Calculations on RbCl₂F(110) surface (space group P4/mmm, tetragonal) (8.4-Å-thick slab) with HSE06 yield a mean distance to the nearest neighbour of 2.335 Å, a distance between the film's outermost nuclei of 5.896 Å and a shortest distance between two atoms of 2.028 Å.
With PBEsol, we obtain for SrAl₂(112̄0) surface (space group P6/mmm, hexagonal) (13.9-Å-thick slab) (remark: doubtful: the reference from which the result counts may be unsound) a surface energy of 1.11 J/m2.
With r²SCAN, we obtain for tantalum-site indium (InTa) in 1T-TaS₂ (1 of 9 replaced) a density of states within about 0.4 eV of the Fermi level of 0.429 states/eV per atom.
Calculations on Rh₃Ga₂Al₂(0001) surface (space group R3̄m, rhombohedral) (20.2-Å-thick slab) with HSE06 (remark: doubtful: it includes the strain energy of another functional's geometry) yield a surface energy of 1.26 J/m2.
Calculations on oxygen-site germanium (GeO) (2-fold site) in CuSiO₃ (space group Pmma, orthorhombic) (1 of 24 replaced) with rVV10 (remark: not the ground state) yield a substitution energy of 6.45 eV.
Calculations on LaGa₂Ge₂(112̄0) surface (space group P3̄m1, trigonal) (6.6-Å-thick slab) with PET-OMat-S (machine-learned potential) yield a surface energy of 0.69 J/m2.
With DD-RSH-CAM, we obtain for a neutral oxygen self-interstitial (Oᵢ) in TiGe₃O₈ (space group P2/m, monoclinic) (48-atom host supercell) a theoretical widest gap near the Fermi level of 4.647 eV and a theoretical gap between filled and empty levels of 4.647 eV.
Calculations on antimony-site lead (PbSb) in YPd₆Sb (space group P4/mmm, tetragonal) (1 of 4 replaced) with optPBE-vdW yield a density of states within about 0.4 eV of the Fermi level of 0.428 states/eV per atom.
Calculations on cobalt-site zinc (ZnCo) in CsCl-type CoSi (x_Zn = 3.12%) with mTASK yield a density of states within about 0.4 eV of the Fermi level of 0.505 states/eV per atom, a spin polarisation near the Fermi level of -64.01 %, a net spin moment of the cell of 24.17 μB and a largest spin moment on one atom of 0.897 μB.
Calculations on a neutral Sb vacancy (next to 1 Ga and 3 In) in In3Ga2Sb5 (space group Cm) (30-atom cell, from the pure elements) with r2SCAN+rVV10 yield a formation energy of 2.57 eV.
With r²SCAN, we obtain for Au₅Ag₆Cu (space group Immm, orthorhombic) a density of states within about 0.4 eV of the Fermi level of 0.259 states/eV per atom.
With HSE03, we obtain for ZrPd₂Ag (space group P4/mmm, tetragonal) a theoretical band gap of 0.00 eV.
Calculations on Sb substituting for Te in Sn3Te2S2 (space group P-1) (1 in 10) with PBEsol yield a substitution energy of 0.65 eV.
Calculations on Nb₅Co₄Ru₂Pt (space group Imm2, orthorhombic) with LDA (remark: doubtful: it includes the strain energy of another functional's geometry) yield an energy of mixing from Nb5Ru6Pt and Nb5Co6Pt in the Immm structure of -7.942 meV/atom.
Calculations on strontium-site lanthanum (LaSr) (site 1 of 2) in Sr₂CrN₃ (space group P1̄, triclinic) (1 of 12 replaced) with r²SCAN (remark: doubtful) yield a substitution energy of -0.53 eV.
Calculations on a neutral missing iridium atom (VIr) in Y₂Ir₃Ga (space group P6₃/mmc, hexagonal) (36-atom host supercell) with r²SCAN yield a mean outward shift of the defect site's first shell of neighbours of 0.005 Å and a largest shift of a host atom of 0.056 Å.
With r²SCAN, we obtain for BaCuAg₂In (space group I4mm, tetragonal) (remark: doubtful: the cell and its end members may not have kept one structure) an energy of mixing from BaAg3In and BaCu3In in the I4mm structure of 13.00 meV/atom.
Calculations on silicon-site antimony (SbSi) (4-fold site) in Sr₂Pd₄CuSi₃ (space group P4̄m2, tetragonal) (1 of 12 replaced) with PET-OMat-S (machine-learned potential) yield a substitution energy of -0.37 eV.
With r²SCAN, we obtain for LaPt₂SnP(110) surface (space group P4/nmm, tetragonal) (6.7-Å-thick slab) a work function of 3.99 eV.
Calculations on SrAuP(112̄0) surface (space group P6̄m2, hexagonal) (10.6-Å-thick slab) with vdW-DF2 (remark: doubtful: it includes the strain energy of another functional's geometry) yield a surface energy of 0.80 J/m2.
Calculations on copper-site iron (FeCu) (site 3 of 6) in AgCu₂ (space group Cm, monoclinic) (1 of 24 replaced) with MACE-MPA-0 (machine-learned potential) yield a substitution energy of 0.83 eV.
Calculations on MgZr₂Mo (space group P4/mmm, tetragonal) with r2SCAN+SOC yield a density of states within about 0.2 eV of the Fermi level of 0.901 states/eV per atom and a mean Fermi velocity of 3.293 10⁵ m/s.
Calculations on WCo₄Al(101̄0) surface (space group P3̄m1, trigonal) (12.0-Å-thick slab) with r²SCAN yield a work function of 4.48 eV.
Calculations on Fe13CoIr2 (space group P4/mmm) with LDA yield a net magnetic moment of 2.19 μB/atom.
Calculations on LaPtGa₂ (space group Cmcm, orthorhombic) with PBEsol yield a density of states within about 0.2 eV of the Fermi level of 0.663 states/eV per atom, a shear modulus (Hill average) of 33.52 GPa, a Young's modulus (Hill average) of 90.61 GPa, a Poisson's ratio (Hill average) of 0.351, a longitudinal speed of sound in a polycrystal of 3.933 km/s and a transverse speed of sound in a polycrystal of 1.882 km/s.
Calculations on hafnium-site tungsten (WHf) in HfCoGe₂ (space group P4/nmm, tetragonal) (1 of 8 replaced) with PBEsol yield a substitution energy of 2.36 eV.
Calculations on the (110) surface of ZrPtPdIn (space group F-43m) (4.6 Å film) with HSE06 yield a theoretical band gap of 0.00 eV.
Calculations on Pd₃Sn₄ (space group R3̄m, rhombohedral) with r²SCAN yield a formation energy of -0.42 eV/atom.
Calculations on YScFe₂CGe₂(010) surface (space group Cm, monoclinic) (7.7-Å-thick slab) with HSE03 (remark: doubtful) yield a work function of 4.08 eV.
With BEEF-vdW, we obtain for ordered PdTeSe₀.₅S₀.₅(100) surface (space group P2₁, monoclinic) (12.2-Å-thick slab) (remark: doubtful: it includes the strain energy of another functional's geometry) a surface energy of 0.32 J/m2.
With r2SCAN+SOC, we obtain for Zr₂Cu₂Zn (space group P4/mbm, tetragonal) a density of states within about 0.4 eV of the Fermi level of 0.831 states/eV per atom.
With r²SCAN, we obtain for Hf12Co3Pt (space group Fm-3) a density of 13.98 g/cm³, a mean distance to the nearest neighbour of 2.725 Å, a lattice constant a of 10.61 Å, a mean distance from Pt to its 12 nearest neighbours of 2.991 Å and a mean distance from Co to its 12 nearest neighbours of 2.957 Å.